Computed values

harmonic transition-state theory on optB88-vdW//rev-vdW-DF2 predicts that the reaction MoI* → Mo* + I* on Mo/N-terminated β-Mo2N(001) (remark: the same calculation in rev-vdW-DF2 missed its lab check on barriers) has a log10 of the forward rate constant in s⁻¹ at 200 °C of 11.1, a log10 of the forward rate constant in s⁻¹ at 300 °C of 11.4, a log10 of the forward rate constant in s⁻¹ at 400 °C of 11.5 and a log10 of the reverse rate coefficient in s⁻¹ per surface site at 300 °C, for unit coverages of the reacting species of 9.8.